Relaxed structures from a DFT study of these cases:
- bis(acetylacetonato)dioxomolybdenum adsorbed on a full inhibitor layer of butanethiol (bound by BuSH → C4H9S* + ½ H2; 6.1 per nm²) on bare W(110)
- the reaction MoO2(acac)2 → MoO(acac)2* + O* (MoO2(acac)2 = bis(acetylacetonato)dioxomolybdenum) at a full inhibitor layer of butanethiol (bound by BuSH → C4H9S* + ½ H2; 6.1 per nm²) on bare W(110)
- the reaction MoO2(acac)2 → C10H13MoO6* + H* (by C-H scission; MoO2(acac)2 = bis(acetylacetonato)dioxomolybdenum) at a full inhibitor layer of butanethiol (bound by BuSH → C4H9S* + ½ H2; 6.1 per nm²) on bare W(110)
- the reaction [C4H9S]* + MoO2(acac)2 → acac* + [C4H9S]MoO2(acac) (MoO2(acac)2 = bis(acetylacetonato)dioxomolybdenum) at a full inhibitor layer of butanethiol (bound by BuSH → C4H9S* + ½ H2; 6.1 per nm²) on bare W(110)
- bis(acetylacetonato)dioxomolybdenum adsorbed on a full inhibitor layer of butanethiol (bound by BuSH → C4H9S* + ½ H2; 6.1 per nm²), less one molecule per cell, on bare W(110)
- the reaction MoO2(acac)2 → C10H13MoO6* + H* (by C-H scission; MoO2(acac)2 = bis(acetylacetonato)dioxomolybdenum) at a full inhibitor layer of butanethiol (bound by BuSH → C4H9S* + ½ H2; 6.1 per nm²), less one molecule per cell, on bare W(110)
- the reaction MoO2(acac)2 → MoO(acac)2* + O* (MoO2(acac)2 = bis(acetylacetonato)dioxomolybdenum) at a full inhibitor layer of butanethiol (bound by BuSH → C4H9S* + ½ H2; 6.1 per nm²), less one molecule per cell, on bare W(110)
- the reaction [C4H9S]* + MoO2(acac)2 → acac* + [C4H9S]MoO2(acac) (MoO2(acac)2 = bis(acetylacetonato)dioxomolybdenum) at a full inhibitor layer of butanethiol (bound by BuSH → C4H9S* + ½ H2; 6.1 per nm²), less one molecule per cell, on bare W(110)

They can include metastable forms and reference structures, such as a clean host or a free molecule. Learned potentials proposed many of the starting structures, and made any amorphous part.

A slab (C42H86MoO6S8W84), relaxed in r2SCAN+rVV10 with the first 42 atoms held:
227
Lattice="12.9382 0 0 -5.9863 11.47 0 0 0 32.5" pbc="T T F"
W 3.862 0.273 6
W 11.586 0.819 6
W 6.373 1.365 6
W 1.159 1.912 6
W 8.883 2.458 6
W 3.669 3.004 6
W -1.545 3.55 6
W 6.179 4.096 6
W 0.965 4.643 6
W 8.69 5.189 6
W 3.476 5.735 6
W -1.738 6.281 6
W 5.986 6.827 6
W 0.772 7.374 6
W 8.497 7.92 6
W 3.283 8.466 6
W -1.931 9.012 6
W 5.793 9.558 6
W 0.579 10.104 6
W -4.635 10.651 6
W 3.09 11.197 6
W 0 0 8.235
W 7.724 0.546 8.235
W 2.51 1.092 8.235
W 10.235 1.639 8.235
W 5.021 2.185 8.235
W -0.193 2.731 8.235
W 7.531 3.277 8.235
W 2.317 3.823 8.235
W 10.042 4.37 8.235
W 4.828 4.916 8.235
W -0.386 5.462 8.235
W 7.338 6.008 8.235
W 2.124 6.554 8.235
W -3.09 7.101 8.235
W 4.635 7.647 8.235
W -0.579 8.193 8.235
W 7.145 8.739 8.235
W 1.931 9.285 8.235
W -3.283 9.832 8.235
W 4.441 10.378 8.235
W -0.772 10.924 8.235
W 3.858 0.274 10.453
W 11.583 0.816 10.487
W 6.378 1.355 10.457
W 1.166 1.912 10.493
W 8.882 2.465 10.465
W 3.684 3.001 10.453
W -1.547 3.557 10.493
W 6.17 4.102 10.459
W 0.957 4.629 10.48
W 8.693 5.185 10.452
W 3.465 5.727 10.498
W -1.747 6.292 10.454
W 5.982 6.826 10.465
W 0.771 7.36 10.499
W 8.485 7.92 10.456
W 3.278 8.46 10.454
W -1.922 9.006 10.459
W 5.799 9.568 10.488
W 0.58 10.1 10.466
W -4.628 10.653 10.465
W 3.095 11.207 10.488
W 7.713 0.553 12.619
W 2.516 1.082 12.622
W 5.021 2.167 12.638
W -0.221 2.683 12.613
W 7.514 3.268 12.641
W 10.032 4.368 12.623
W 7.337 5.994 12.644
W 2.164 6.62 12.62
W -3.105 7.092 12.639
W 7.155 8.729 12.618
W -3.281 9.809 12.639
W 4.415 10.333 12.626
W -0.782 10.917 12.647
W 4.828 4.925 12.65
W 4.631 7.624 12.686
W -0.57 8.197 12.65
W 1.912 9.273 12.688
W 10.209 1.631 12.778
W 2.349 3.796 12.764
W -0.423 5.476 12.764
W 6.959 11.441 12.783
S 0.611 4.053 14.401
S 11.176 0.151 14.511
S 9.05 3.142 14.542
S 4.121 3.441 14.518
S -1.562 6.881 14.519
S 6.375 7.261 14.482
S 0.789 10.669 14.49
S -4.124 11.113 14.531
H 6.606 1.251 15.727
H 8.266 8.062 15.716
H 4.593 9.003 15.707
H 3.116 9.897 15.725
H 3.738 0.438 15.808
H 5.843 4.521 15.813
H 8.85 5.207 15.759
H -1.442 8.928 15.787
C 7.128 0.318 15.96
C 2.662 0.475 16.005
H 8.202 0.516 15.959
H 2.345 1.52 15.988
C 9.374 4.277 15.997
C 4.777 4.372 16.007
H 10.447 4.481 16.004
H 4.28 5.344 15.991
C -1.047 7.928 15.989
H 0.045 7.971 15.96
C 7.198 8.084 15.953
H 6.868 9.126 15.965
C 0.741 4.259 16.232
C 4.049 9.761 16.28
C 4.834 11.052 16.268
H 1.812 4.282 16.444
H 0.318 5.244 16.439
H 10.289 0.416 16.735
H 0.455 2.182 16.71
H -1.023 3.108 16.651
H 5.813 10.963 16.747
C 0.022 3.153 16.975
H 3.512 7.19 16.953
H 2.005 8.078 17.054
H 5.048 2.64 17.25
H 7.81 3.486 17.236
H 7.21 6.32 17.174
H -2.674 7.287 17.233
C 6.858 7.357 17.237
H -3.381 10.188 17.234
H -0.415 11.007 17.21
C 0.673 11.143 17.248
C 4.518 3.6 17.286
C 8.897 3.629 17.282
C -1.58 7.338 17.28
H 1.101 10.137 17.328
H -4.822 11.177 17.344
C -3.728 11.229 17.278
H 9.328 2.624 17.373
H 3.454 3.351 17.365
H -1.238 6.302 17.388
H 5.77 7.303 17.353
C 2.963 7.918 17.558
C 3.746 9.221 17.671
H 4.673 9.062 18.229
H 3.181 9.956 18.254
H 6.603 1.481 18.422
H 8.89 5.468 18.404
H 8.555 8.051 18.363
H -1.522 9.166 18.417
C 2.801 0.433 18.535
H 3.889 0.537 18.454
C 7.046 0.48 18.484
H 8.131 0.632 18.499
C 0.083 3.357 18.485
C 4.941 4.385 18.525
C 9.267 4.445 18.517
H 6.012 4.605 18.467
H 4.436 5.357 18.524
H 2.77 7.475 18.536
C -1.144 8.141 18.503
C 7.462 8.052 18.453
H -0.052 8.227 18.504
H 7.156 9.102 18.459
H 2.406 1.454 18.588
H 10.358 4.534 18.567
H -0.34 4.339 18.731
H 1.132 3.394 18.806
H 11.241 2.185 18.888
H -0.2 1.284 19.071
C -0.662 2.262 19.231
C 4.633 3.646 19.821
H 7.651 3.768 19.798
C 8.743 3.829 19.808
H 7.338 6.369 19.832
H -2.704 7.44 19.846
C 7.046 7.421 19.774
C -1.614 7.521 19.813
H -3.144 10.128 19.785
C -3.55 11.143 19.804
H -0.444 11.129 19.829
C 0.641 11.27 19.781
H 5.132 2.674 19.854
H 3.558 3.466 19.921
H -1.209 6.513 19.937
H 5.963 7.485 19.909
H 1.11 10.285 19.864
H -4.634 11.054 19.918
H 9.126 2.817 19.954
O 5.781 10.322 20.003
H -0.696 2.44 20.306
H 1.466 7.501 20.432
H 6.942 0.383 20.648
O 9.701 0.566 20.554
H 7.502 7.953 20.612
H 2.834 0.17 20.693
H 4.961 4.218 20.692
H 9.032 4.426 20.676
H -1.296 8.12 20.67
H 2.962 6.682 20.861
O 3.444 9.22 20.989
Mo 4.689 10.809 21.223
C 2.144 7.285 21.262
H 1.303 1.987 21.781
C 2.692 8.566 21.809
H 1.604 6.717 22.017
O 11.992 0.602 22.101
C 0.207 0.385 22.632
O 5.688 9.36 22.579
C 1.048 1.615 22.777
H 7.282 7.36 23.001
C 2.369 8.975 23.093
C 6.85 9.442 23.058
C -5.314 10.621 23.06
O 3.599 10.985 23.104
H 1.963 1.426 23.333
H 0.466 2.395 23.27
H -4.325 10.58 23.492
C 7.401 8.196 23.691
H 1.712 8.342 23.671
C 2.817 10.175 23.674
H 8.447 8.297 23.974
H 6.812 7.962 24.581
H 7.905 0.089 25.013
C 2.352 10.558 25.049
H 1.626 9.857 25.455
H 3.217 10.609 25.714

A slab (C32H72S8W84), relaxed in r2SCAN+rVV10 with the first 42 atoms held:
196
Lattice="12.9382 0 0 -5.9863 11.47 0 0 0 27.5" pbc="T T F"
W 3.862 0.273 6
W 11.586 0.819 6
W 6.373 1.365 6
W 1.159 1.912 6
W 8.883 2.458 6
W 3.669 3.004 6
W -1.545 3.55 6
W 6.179 4.096 6
W 0.965 4.643 6
W 8.69 5.189 6
W 3.476 5.735 6
W -1.738 6.281 6
W 5.986 6.827 6
W 0.772 7.374 6
W 8.497 7.92 6
W 3.283 8.466 6
W -1.931 9.012 6
W 5.793 9.558 6
W 0.579 10.104 6
W -4.635 10.651 6
W 3.09 11.197 6
W 0 0 8.235
W 7.724 0.546 8.235
W 2.51 1.092 8.235
W 10.235 1.639 8.235
W 5.021 2.185 8.235
W -0.193 2.731 8.235
W 7.531 3.277 8.235
W 2.317 3.823 8.235
W 10.042 4.37 8.235
W 4.828 4.916 8.235
W -0.386 5.462 8.235
W 7.338 6.008 8.235
W 2.124 6.554 8.235
W -3.09 7.101 8.235
W 4.635 7.647 8.235
W -0.579 8.193 8.235
W 7.145 8.739 8.235
W 1.931 9.285 8.235
W -3.283 9.832 8.235
W 4.441 10.378 8.235
W -0.772 10.924 8.235
W 3.856 0.27 10.455
W 11.582 0.825 10.478
W 6.374 1.359 10.456
W 1.158 1.903 10.478
W 8.883 2.469 10.464
W 3.667 3.008 10.478
W -1.533 3.564 10.484
W 6.168 4.096 10.465
W 0.955 4.631 10.468
W 8.694 5.181 10.462
W 3.466 5.739 10.485
W -1.743 6.285 10.48
W 5.983 6.826 10.466
W 0.769 7.361 10.494
W 8.487 7.917 10.458
W 3.275 8.465 10.451
W -1.924 9.001 10.461
W 5.794 9.568 10.486
W 0.58 10.098 10.466
W -4.633 10.652 10.471
W 3.094 11.199 10.475
W 7.727 0.56 12.614
W 2.519 1.086 12.613
W -0.19 2.71 12.649
W 4.832 4.919 12.646
W 7.322 5.999 12.643
W 2.151 6.589 12.611
W -0.563 8.185 12.648
W 7.153 8.728 12.623
W -3.282 9.804 12.641
W 4.445 10.355 12.615
W -0.776 10.91 12.643
W 10.244 1.626 12.674
W 5.03 2.169 12.652
W 7.537 3.255 12.671
W 2.333 3.809 12.686
W 10.024 4.356 12.664
W -3.102 7.094 12.655
W 4.625 7.643 12.676
W 1.925 9.278 12.669
W -0.378 5.438 12.781
W -5.977 11.457 12.756
S 4.026 3.476 14.485
S -1.536 6.903 14.53
S 6.335 7.283 14.487
S 0.78 10.724 14.495
S -4.155 11.125 14.51
S 11.156 0.286 14.577
S 0.343 3.976 14.649
S 8.936 3.429 14.678
H 3.351 10.365 15.4
H 6.277 1.254 15.706
H 3.673 0.588 15.753
H 7.774 5.251 15.798
H -1.475 8.981 15.761
H 7.103 9.207 15.803
C 4.32 10.619 15.834
C 6.957 0.431 15.949
H 7.977 0.819 15.924
H -1.311 2.695 15.903
H 5.715 4.445 15.903
H 4.227 5.425 15.9
H 8.192 7.811 15.891
H 0.053 8.083 15.928
H 4.919 9.707 15.861
C 2.6 0.548 15.966
H 2.199 1.565 15.951
C 4.626 4.412 15.995
C 8.659 4.663 16.049
C -1.037 8.002 15.972
C 7.146 8.126 15.964
C -0.781 3.629 16.1
H -1.5 4.452 16.102
H 9.52 5.335 16.068
H 9.707 0.779 17.105
H -2.616 7.299 17.244
H -3.332 10.25 17.182
H -0.406 10.852 17.209
C -3.716 11.278 17.245
C 4.172 11.255 17.203
H 4.53 2.68 17.255
H 7.594 3.284 17.304
H 3.075 3.661 17.275
C 4.169 3.716 17.261
C 8.515 3.881 17.343
H 6.37 6.616 17.281
C -1.524 7.405 17.277
C 6.499 7.704 17.267
H 5.487 8.124 17.333
H -4.803 11.192 17.336
C 0.629 11.211 17.252
H 0.712 2.723 17.35
H 9.337 3.158 17.413
C 0.029 3.582 17.38
H 0.666 4.474 17.45
H -1.118 6.392 17.391
H 1.254 10.317 17.369
H 12.072 0.68 17.631
H 3.445 10.645 17.759
H 6.011 10.425 17.925
C 5.445 11.355 18.03
H 3.918 0.561 18.41
H 6.133 1.517 18.369
H -1.563 9.246 18.384
H 7.555 9.202 18.406
C 2.827 0.494 18.488
C 6.798 0.65 18.464
H 7.815 1.055 18.464
H 2.466 1.528 18.521
H 11.419 2.625 18.515
C 4.668 4.425 18.517
H 5.761 4.478 18.484
H 4.314 5.462 18.512
H 7.687 5.459 18.548
H 8.287 7.621 18.452
C 7.321 8.136 18.479
C -1.132 8.245 18.489
H -0.046 8.386 18.497
C -0.854 3.487 18.619
C 8.517 4.75 18.593
H 9.43 5.357 18.608
H -1.506 4.367 18.665
C 11.124 0.126 19.503
H 10.503 1.017 19.637
H 4.592 2.701 19.836
C 4.23 3.732 19.802
H -2.669 7.488 19.823
C -1.584 7.625 19.804
C 6.613 7.858 19.797
H 5.665 8.401 19.848
H -3.182 10.215 19.779
H -0.469 11.008 19.826
C -3.548 11.245 19.774
C 0.549 11.405 19.783
H 0.599 2.488 19.883
H 9.255 3.228 19.948
H 7.496 3.343 19.891
C -0.048 3.371 19.904
H 3.14 3.698 19.878
C 8.419 3.929 19.872
H 6.386 6.794 19.91
H 1.235 10.563 19.909
H 4.582 10.751 19.919
H -4.635 11.206 19.881
H 0.595 4.247 20.04
H -1.126 6.644 19.955
H 12.029 0.259 20.099
H 6.669 0.605 20.635
H 2.842 0.281 20.654
H 4.612 4.25 20.684
H 7.22 8.164 20.652
H -1.314 8.254 20.655
H -0.693 3.293 20.782
H 8.432 4.563 20.762

A slab (C42H86MoO6S8W84), relaxed in r2SCAN+rVV10 with the first 42 atoms held:
227
Lattice="12.9382 0 0 -5.9863 11.47 0 0 0 32.5" pbc="T T F"
W 3.862 0.273 6
W 11.586 0.819 6
W 6.373 1.365 6
W 1.159 1.912 6
W 8.883 2.458 6
W 3.669 3.004 6
W -1.545 3.55 6
W 6.179 4.096 6
W 0.965 4.643 6
W 8.69 5.189 6
W 3.476 5.735 6
W -1.738 6.281 6
W 5.986 6.827 6
W 0.772 7.374 6
W 8.497 7.92 6
W 3.283 8.466 6
W -1.931 9.012 6
W 5.793 9.558 6
W 0.579 10.104 6
W -4.635 10.651 6
W 3.09 11.197 6
W 0 0 8.235
W 7.724 0.546 8.235
W 2.51 1.092 8.235
W 10.235 1.639 8.235
W 5.021 2.185 8.235
W -0.193 2.731 8.235
W 7.531 3.277 8.235
W 2.317 3.823 8.235
W 10.042 4.37 8.235
W 4.828 4.916 8.235
W -0.386 5.462 8.235
W 7.338 6.008 8.235
W 2.124 6.554 8.235
W -3.09 7.101 8.235
W 4.635 7.647 8.235
W -0.579 8.193 8.235
W 7.145 8.739 8.235
W 1.931 9.285 8.235
W -3.283 9.832 8.235
W 4.441 10.378 8.235
W -0.772 10.924 8.235
W 6.38 1.355 10.446
W 8.881 2.468 10.449
W 8.483 7.919 10.449
W -4.624 10.649 10.45
W 3.861 0.27 10.454
W 11.579 0.817 10.481
W 1.16 1.902 10.483
W 3.671 3.004 10.462
W -1.54 3.561 10.487
W 6.169 4.095 10.455
W 0.974 4.656 10.511
W 8.689 5.185 10.454
W 3.463 5.733 10.498
W -1.746 6.293 10.455
W 5.974 6.824 10.469
W 0.761 7.366 10.499
W 3.263 8.444 10.481
W -1.929 9.007 10.452
W 5.797 9.571 10.485
W 0.582 10.095 10.474
W 3.099 11.203 10.475
W 7.724 0.559 12.608
W 2.523 1.089 12.619
W 5.029 2.159 12.636
W -0.188 2.707 12.623
W 7.536 3.263 12.642
W 10.034 4.371 12.644
W 4.848 4.906 12.616
W -3.105 7.087 12.632
W -0.619 8.19 12.643
W 7.159 8.729 12.605
W -3.28 9.814 12.629
W 4.399 10.297 12.615
W 10.224 1.641 12.724
W 2.338 3.783 12.702
W -0.418 5.448 12.744
W 7.336 5.991 12.65
W 4.649 7.611 12.695
W 1.902 9.286 12.695
W -0.767 10.924 12.654
W -5.962 11.45 12.765
W 2.194 6.599 12.853
H 1.053 7.946 13.737
S 11.188 0.187 14.413
S 4.227 3.434 14.535
S 0.485 4.038 14.502
S -1.627 6.969 14.55
S 6.394 7.325 14.504
S 0.842 10.77 14.505
S -4.153 11.092 14.521
S 9.018 3.208 14.58
H 2.819 5.425 15.078
C 2.722 6.519 15.087
H 3.732 6.903 15.235
H -1.913 9.112 15.602
H 3.738 0.522 15.676
H 8.21 8.35 15.719
H 6.523 1.291 15.793
H 2.344 1.606 15.842
H 6.238 3.88 15.765
H 5.154 5.288 15.823
H 6.722 9.309 15.845
C 2.671 0.567 15.914
H -1.289 3.224 15.866
C 5.208 4.205 15.935
H 10.014 4.973 15.946
H 8.251 5.093 15.858
C -1.392 8.209 15.936
C 7.137 8.301 15.926
C 7.132 0.401 15.986
H 8.184 0.695 15.951
C 9.086 4.407 16.024
H -0.322 8.399 15.995
C -0.428 3.848 16.102
C 11.393 0.456 16.23
H -0.745 4.868 16.311
C 1.944 6.758 16.339
H 12.474 0.423 16.379
H 11.053 1.482 16.369
O 0.77 6.418 16.489
H 3.622 10.926 16.934
H 0.67 2.263 17.065
H 5.089 9.993 17.146
C 0.422 3.317 17.229
H -3.026 7.607 17.201
C -1.93 7.647 17.234
H 3.651 7.788 17.22
H -3.326 10.356 17.242
H -0.292 10.879 17.215
C 4.682 11.007 17.191
H 4.707 2.656 17.327
H 9.753 2.855 17.343
C 8.984 3.636 17.323
C 4.649 3.748 17.263
H 1.363 3.876 17.266
H 3.586 4.01 17.324
H 7.32 6.665 17.295
H 5.756 7.449 17.337
C 6.831 7.645 17.257
C 0.764 11.165 17.269
C -3.643 11.405 17.25
H 8.025 3.105 17.362
H -1.575 6.62 17.359
H 1.324 10.225 17.366
H -4.729 11.389 17.408
C 2.738 7.259 17.469
H -1.577 9.527 18.239
H 4.087 0.678 18.267
H 6.46 4.186 18.338
H 8.315 8.836 18.254
C 3.001 0.671 18.413
H 6.458 1.518 18.377
H 2.687 1.719 18.397
C 5.388 4.381 18.435
H 5.268 5.468 18.381
C -1.452 8.457 18.436
C 7.292 8.498 18.438
C 6.989 0.565 18.5
H -1.294 3.018 18.492
H 10.125 5.014 18.516
H 8.407 5.328 18.512
H -0.375 8.294 18.55
H 6.687 9.411 18.48
C 10.826 0.139 18.591
H 8.052 0.826 18.554
H 10.331 1.115 18.593
C -0.308 3.49 18.556
C 9.148 4.524 18.552
H -0.48 4.557 18.719
H 11.888 0.347 18.776
C 2.558 6.994 18.793
O 1.547 6.286 19.297
H 4.4 7.947 19.314
H 3.293 10.37 19.472
H 0.597 1.831 19.615
C 0.454 2.906 19.734
C -2.186 8.085 19.714
H -3.222 8.417 19.679
C 4.284 10.756 19.719
C 2.674 0.044 19.761
H 1.443 3.366 19.817
C 4.889 3.875 19.776
H 7.954 6.951 19.806
C 3.579 7.427 19.797
C 7.234 7.77 19.776
H -2.895 10.512 19.843
H -0.511 11.187 19.807
C 0.567 11.361 19.795
H 5.018 2.791 19.866
H 9.768 2.981 19.946
H 8.027 3.275 19.933
C 9.005 3.76 19.861
H 3.827 4.097 19.906
H -2.19 7.006 19.863
H 4.932 9.903 19.925
H 1.041 10.386 19.926
H -4.393 11.431 19.908
H 6.248 7.346 19.964
H 3.969 6.551 20.324
H 3.136 8.099 20.539
H 3.078 0.637 20.584
H 5.43 4.345 20.602
H 7.473 8.443 20.603
H -1.712 8.533 20.589
H 4.197 11.334 20.641
H 6.802 0.504 20.665
H -0.078 3.08 20.671
H 9.124 4.425 20.719
O -0.68 5.657 20.905
Mo 0.824 6.416 21.121
O 0.736 8.117 21.167
O 2.26 5.058 21.718
H 2.936 2.535 21.777
H 4.253 3.464 22.461
C 3.232 3.126 22.647
C 2.322 4.301 22.766
O 0.558 6.512 23.208
H 3.211 2.503 23.538
C 1.623 4.54 23.939
C 0.815 5.67 24.123
H 1.769 3.865 24.769
H -0.866 6.017 25.37
C 0.221 5.973 25.463
H 0.552 6.964 25.781
H 0.495 5.236 26.214

A slab (C42H86MoO6S8W84), relaxed in r2SCAN+rVV10 with the first 42 atoms held:
227
Lattice="12.9382 0 0 -5.9863 11.47 0 0 0 32.5" pbc="T T F"
W 3.862 0.273 6
W 11.586 0.819 6
W 6.373 1.365 6
W 1.159 1.912 6
W 8.883 2.458 6
W 3.669 3.004 6
W -1.545 3.55 6
W 6.179 4.096 6
W 0.965 4.643 6
W 8.69 5.189 6
W 3.476 5.735 6
W -1.738 6.281 6
W 5.986 6.827 6
W 0.772 7.374 6
W 8.497 7.92 6
W 3.283 8.466 6
W -1.931 9.012 6
W 5.793 9.558 6
W 0.579 10.104 6
W -4.635 10.651 6
W 3.09 11.197 6
W 0 0 8.235
W 7.724 0.546 8.235
W 2.51 1.092 8.235
W 10.235 1.639 8.235
W 5.021 2.185 8.235
W -0.193 2.731 8.235
W 7.531 3.277 8.235
W 2.317 3.823 8.235
W 10.042 4.37 8.235
W 4.828 4.916 8.235
W -0.386 5.462 8.235
W 7.338 6.008 8.235
W 2.124 6.554 8.235
W -3.09 7.101 8.235
W 4.635 7.647 8.235
W -0.579 8.193 8.235
W 7.145 8.739 8.235
W 1.931 9.285 8.235
W -3.283 9.832 8.235
W 4.441 10.378 8.235
W -0.772 10.924 8.235
W 6.381 1.357 10.449
W 8.879 2.473 10.45
W 3.862 0.271 10.454
W 11.58 0.82 10.466
W 1.157 1.899 10.483
W 3.666 3.007 10.469
W -1.531 3.564 10.483
W 6.171 4.09 10.461
W 0.966 4.652 10.51
W 8.695 5.182 10.459
W 3.462 5.735 10.493
W -1.744 6.288 10.472
W 5.975 6.821 10.466
W 0.759 7.366 10.497
W 8.485 7.917 10.452
W 3.261 8.451 10.478
W -1.93 9.005 10.453
W 5.799 9.57 10.483
W 0.584 10.095 10.473
W -4.623 10.647 10.452
W 3.097 11.198 10.462
W 7.735 0.565 12.612
W 2.525 1.092 12.621
W 10.238 1.64 12.622
W 5.037 2.163 12.634
W 4.845 4.903 12.624
W 7.332 5.993 12.638
W -3.098 7.094 12.649
W -0.61 8.191 12.643
W 7.155 8.717 12.61
W -3.275 9.812 12.623
W 4.418 10.309 12.631
W -0.198 2.711 12.663
W 7.551 3.266 12.677
W 2.332 3.785 12.678
W 10.019 4.365 12.685
W 4.644 7.624 12.68
W 1.922 9.296 12.68
W -0.761 10.921 12.655
W -5.965 11.447 12.748
W -0.404 5.431 12.767
W 2.183 6.588 12.824
H 1.058 7.972 13.718
S 11.168 0.285 14.388
S 4.141 3.428 14.503
S 6.336 7.271 14.478
S 0.803 10.836 14.531
S -4.188 11.105 14.488
S 0.363 4.009 14.614
S -1.589 6.994 14.564
S 8.9 3.507 14.727
H 2.675 5.368 15.097
C 2.652 6.457 15.068
H 3.671 6.834 15.187
H -1.828 9.142 15.629
H 7.166 9.28 15.591
H 6.178 1.367 15.657
H 3.564 0.645 15.769
H 2.081 1.626 15.85
H 5.136 5.222 15.848
H 7.591 5.247 15.809
C 2.482 0.612 15.935
H -1.482 3.091 15.888
H 9.326 5.6 15.867
H 8.153 7.849 15.903
C 7.128 8.226 15.875
C 6.852 0.563 15.966
H 7.865 0.967 16.001
C 4.974 4.159 16.033
C 8.575 4.82 16.006
C -1.338 8.224 15.967
H -0.265 8.387 16.049
H 5.939 3.648 16.076
C -0.697 3.806 16.136
C 11.533 0.185 16.19
C 1.863 6.869 16.247
H 12.388 0.851 16.311
H -1.135 4.798 16.263
H 5.875 10.626 16.349
H 3.029 8.703 16.499
O 0.857 6.265 16.63
H 10.046 1.573 16.884
C 2.427 7.973 17.034
H 3.574 11.359 17.002
C 10.41 0.569 17.127
H 3.16 4.421 17.149
H -3.014 7.596 17.14
H 5.359 8.358 17.105
C -1.925 7.661 17.243
C 6.393 7.999 17.179
H -3.51 10.367 17.218
H -0.553 10.95 17.158
C -3.887 11.395 17.227
H 0.396 2.357 17.302
H 3.894 2.837 17.318
C 0.13 3.42 17.347
C 4.12 3.907 17.256
H 1.064 3.986 17.338
H -4.976 11.317 17.284
C 0.444 11.392 17.271
C 8.664 4.19 17.385
H -1.549 6.644 17.393
H 6.321 6.923 17.367
H 7.951 3.359 17.457
H 9.659 3.753 17.511
H 1.115 10.562 17.52
H 5.705 1.748 18.125
H 8.195 8.521 18.223
H 6.98 9.768 18.247
C 7.119 8.688 18.331
H -1.863 9.533 18.321
H 3.693 0.734 18.417
C 6.412 0.955 18.396
H 7.393 1.439 18.45
H 2.225 1.687 18.445
H 7.391 5.585 18.387
H 9.08 6.043 18.389
C 2.373 8.084 18.385
H 3.598 9.831 18.428
C 2.602 0.66 18.462
C 8.403 5.192 18.503
C -1.569 8.489 18.475
C 10.944 0.535 18.561
H 11.858 1.131 18.593
H -1.62 3.306 18.602
H 5.802 3.933 18.606
C 4.791 4.352 18.556
H 4.9 5.443 18.555
H -0.48 8.493 18.588
C -0.608 3.719 18.651
H -0.716 4.804 18.746
H 5.262 10.984 18.816
C 3.006 9.225 19.105
O 1.761 7.19 19.164
H 9.63 2.063 19.35
C 9.967 1.056 19.603
H 2.23 9.844 19.558
H 9.082 0.424 19.677
C -2.22 7.949 19.742
H -3.31 8.007 19.686
C 6.676 8.216 19.703
H -0.886 11.322 19.743
C 6.051 0.389 19.763
H 0.209 2.083 19.832
H 3.814 2.833 19.754
C 3.987 3.912 19.772
H 3.016 4.41 19.785
H 5.592 8.278 19.818
H -3.411 10.436 19.823
H -4.897 11.386 19.825
C -3.807 11.451 19.758
C 0.1 3.169 19.881
C 8.563 4.606 19.899
H -1.949 6.904 19.903
H 6.961 7.175 19.86
H 3.64 8.867 19.92
H 1.099 3.595 19.975
H 7.9 3.748 20.049
H 9.589 4.272 20.071
H 0.808 11.147 20.123
H 5.969 1.185 20.508
H 7.138 8.811 20.496
H 2.533 0.536 20.63
H 10.433 1.1 20.59
H -1.893 8.509 20.62
H 4.496 4.145 20.708
H 8.334 5.348 20.668
H -0.445 3.42 20.792
O 0.07 5.981 20.968
Mo 1.286 7.159 21.041
O 0.655 8.733 21.197
H 5.65 5.875 21.251
O 3.298 6.84 21.408
C 5.445 6.313 22.227
H 5.895 7.31 22.227
C 3.973 6.45 22.439
H 5.913 5.723 23.012
O 1.253 6.936 23.138
C 3.423 6.215 23.689
C 2.084 6.495 23.988
H 4.071 5.866 24.479
H 0.759 5.541 25.338
C 1.551 6.293 25.372
H 1.093 7.221 25.719
H 2.322 5.977 26.07
